Computed values

Cr2Sb2Fe2O9 (P21/c)
functional: PBE+U
net magnetic moment μ: 0.00 μB per atom

Sr2TiFeO6 (P4/mmm)
functional: WC
net magnetic moment μ: 0.33 μB per atom

VTiO$_{4}$ (Pmn2$_{1}$), fixed TiMnO$_{4}$ cell
functional: HSE
net magnetic moment μ: 0.17 μB per atom

RuCo (Cmmm), pressure: 6 GPa
functional: GGA-PBEsol
net magnetic moment μ: 1.04 μB per atom

CoBrCl, 2D form, strained +1% along both in-plane axes
functional: GGA-PBEsol
net magnetic moment μ: 1.00 μB per atom

CrPtO$_{2}$ (R$\bar{3}$m)
functional: GGA-PBEsol
remark: not the ground state
net magnetic moment μ: 0.73 μB per atom

VKOSe (Pmm2)
functional: r²SCAN
net magnetic moment μ: 0.50 μB per atom

Mn3Pt3SbP2 (P-6)
functional: r²SCAN
net magnetic moment μ: 1.30 μB per atom

GeReS2Se2 (P3m1)
functional: rev-vdW-DF2
net magnetic moment μ: 0.12 μB per atom

VNb$_{4}$TaN$_{6}$ (P4/mmm)
functional: TPSS
net magnetic moment μ: 0.09 μB per atom

GdRe2B2 (Fddd)
functional: PBE+U
net magnetic moment μ: 1.41 μB per atom

InMn$_{3}$C (Pm$\bar{3}$m), FM spin arrangement
functional: r²SCAN
net magnetic moment μ: 1.71 μB per atom

SnFe$_{2}$PbO$_{6}$ (R3)
functional: TPSS
net magnetic moment μ: 0.00 μB per atom

Tl$_{8}$Cr$_{4}$Eu (I4/mmm)
functional: PBE+U
net magnetic moment μ: 0.00 μB per atom

Fe$_{3}$Mn$_{5}$Li$_{4}$O$_{16}$ (Cm)
functional: r²SCAN
net magnetic moment μ: 1.11 μB per atom

Al$_{3}$FeSr$_{2}$O$_{8}$ (P2$_{1}$)
functional: PBE+U
net magnetic moment μ: 0.36 μB per atom